According to r2SCAN+rVV10, InO [I4/mmm, tetragonal] has an aa component of the lattice thermal conductivity tensor at 300 K (BTE with r2SCAN force constants) of 26.11 W/m·K, a r2SCAN lattice thermal conductivity κL in the b direction at 300 K from the phonon Boltzmann equation of 26.11 W/m·K, a lattice thermal conductivity κL in the c direction at 300 K from the phonon BTE with the r2SCAN functional of 20.66 W/m·K, a phonon mean free path at 50% cumulative lattice thermal conductivity at 300 K (BTE, r2SCAN) of 117.2 nm, an average lattice thermal conductivity κL at 300 K without isotope scattering (Boltzmann transport equation, r2SCAN) of 24.32 W/m·K and a relative weight of four-phonon processes in the scattering of heat-conducting phonons at 300 K (r2SCAN Boltzmann transport) of 6.6 %.
At the r2SCAN level, PdTi3C2 [P63/mmc, hexagonal] shows a bulk elastic modulus of 198 GPa.
According to r2SCAN, HgGa2Se3 [Pmma] has a G-modulus of 13 GPa and a Young's modulus of elasticity of 37 GPa.
According to r2SCAN, NiCa4O6 [R-3c, rhombohedral] has a bulk elastic modulus of 125 GPa.
According to r2SCAN+rVV10, AlSiTe3 [P-31m, trigonal] has an aa component of the lattice thermal conductivity tensor at 300 K (BTE with r2SCAN force constants) of 6.56 W/m·K, a r2SCAN lattice thermal conductivity κL in the b direction at 300 K from the phonon Boltzmann equation of 6.56 W/m·K, a lattice thermal conductivity κL in the c direction at 300 K from the phonon BTE with the r2SCAN functional of 1.13 W/m·K, a phonon mean free path at 50% cumulative lattice thermal conductivity at 300 K (BTE, r2SCAN) of 53.7 nm, an average lattice thermal conductivity κL at 300 K without isotope scattering (Boltzmann transport equation, r2SCAN) of 4.90 W/m·K and a relative weight of four-phonon processes in the scattering of heat-conducting phonons at 300 K (r2SCAN Boltzmann transport) of 7.0 %.
According to r2SCAN, Zn2Al2S5 [P21] has a G-modulus of 30 GPa and a Young's modulus of elasticity of 74 GPa.
According to HSE06 with spin-orbit coupling, N [R-3c, rhombohedral] has a valence-band-edge valley splitting calculated with HSE06 of 0.000 meV, a HSE06 Rashba fraction of the CBM spin texture of 0.00 % and a relative weight of the Rashba component in the HSE06 valence-band-edge spin texture of 0.00 %.
At the PBEsol level, HgY3C [Imma, orthorhombic] shows a ρ(300 K) of 127.7 μΩ cm.